First-principles data

formula; symmetry; case; method; remark; largest local magnetic moment (spin contribution) [μB]
MnNiAlSi(110) surface; F-43m; 4.0 Å film; LDA; -; 3.474
Cu3Sn4O12; Im-3; -; HSE06; -; 0.351
Mg2ZnCuO4; Pm; -; HSEsol; -; 0.652
GeSiN2O; Cm; V_Si⁰ center, 30-atom cell; PBE; doubtful; 0.392
InGaSe2; -; V_Ga⁰ center in a sheet, 48-atom cell; r2SCAN; -; 0.097
LiMnNbO4; P4_322; -; PBE; -; 4.401
CdFeBr4; -; sheet; PBE; -; 3.491
TaV2MoO6; R3; -; PBEsol; doubtful; 1.421